Computed values

| crystal | symmetry | method | log moment slope with log volume | hydrostatic bulk modulus [GPa] |
|---|---|---|---|---|
| Mn3Sn2Ge | P6/mmm, hexagonal | r²SCAN | 0.93 | 96.3 |
| Hf2TaGa2 | P4/mbm, tetragonal | r²SCAN | 12.1 | 146 |
| ZrCrCo4 | F-43m | r²SCAN | 0.84 | 166 |
| MoMnAlC | P-3m1, trigonal | r²SCAN | 0.95 | 168 |
| La5GeSi2 | I4/mcm, tetragonal | r²SCAN | 1.40 | 51.1 |
| Pd4Pt2Ag | R-3m, rhombohedral | r²SCAN | 5.62 | 189 |
| RhPt5Zn4 | P4/mmm, tetragonal | r²SCAN | 1.21 | 207 |
| HfMn2 | R-3m | r²SCAN | 2.35 | 66.5 |